Simulation summary

InGaZnO4 (amorphous, quench rate = 3 K/ps), Ga atom (bonded to 4 O; 3.39 Å from the defect) at interstitial H (charge -1; as H on metal; nearest metals Zn at 1.8 Å, In at 2.0 Å, Zn at 2.1 Å, Ga at 3.1 Å and Ga at 3.4 Å) by r2SCAN (remark: not checked against measurements; a learned potential made the glass; usually not the lowest form at this charge; includes a lasting rearrangement of the glass; without the cell's charged background, about 0.2 eV higher per unit of positive charge; with the core hole its sign may differ) → initial-state Ga 1s core-level binding energy shift relative to the Ga average in the defect-free film 0.13 eV, Ga 1s binding energy shift in the initial-state approximation, relative to the same atom without the defect 0.12 eV